Calculated properties

Q: What does hybrid DFT (HSE06) give for a Si-on-C antisite defect paired with a Mg-for-Si substitution in 4H-SiC (4H polytype, charge +1, spin 1/2, on the hexagonal site of Si and the quasi-cubic site of C, about Cs symmetry, nucleus: C with 4 Si at 1.88 to 1.90 Å, 3.24 Å from the atom with the most spin, mean of 2 alike) (remark: this charge is never the stable one)?
A: The principal ¹³C hyperfine value (smallest in size) is 16.0 MHz, the principal ¹³C hyperfine value (middle in size) is 16.3 MHz, the principal ¹³C hyperfine value (largest in size) is 35.1 MHz and the core-polarization part of the isotropic ¹³C hyperfine coupling is -6.53 MHz.

Task: estimate the hybrid DFT (HSE06) result for Be on C's site next to a vacancy of C in C [Fd-3m] (charge -1, spin 1/2, about Cs symmetry, nucleus: C with 3 C at 1.50 to 1.53 Å and 1 Be at 1.81 Å, 2.97 Å from the atom with the most spin, mean of 2 alike).
Answer: principal ¹³C hyperfine value (smallest in size) -15.8 MHz, principal ¹³C hyperfine value (middle in size) -16.2 MHz, principal ¹³C hyperfine value (largest in size) -35.6 MHz and core-polarization part of the isotropic ¹³C hyperfine coupling 7.14 MHz